Simulation summary

## Sr3Rh4Zn2, (001)-cut slab, thickness ≈ 8 Å, indices referred to the ordered cell, Ir substituted for the outermost Rh
LDA (VWN) results
remark: doubtful
density of states within about 0.2 eV of the Fermi level: 1.131 states/eV per atom